Computed values

- Ni5GeSi in P4/mmm: DFT (PBEsol) lowest zone-center optical phonon frequency (negative if imaginary) 144.1 cm⁻¹, basal-plane resistivity due to electron-phonon scattering at 300 K 16.82 μΩ-cm, 300 K lattice-scattering resistivity along c 13.49 μΩ-cm, total EPC strength λ 0.108, mean free path of electrons at 300 K 17.79 nm
- Cd2Hg2SeSTe2 in Pm: hybrid DFT (HSE06) formation energy referenced to the Pm phases of CdHgSeTe and CdHgSTe 4.991 meV/atom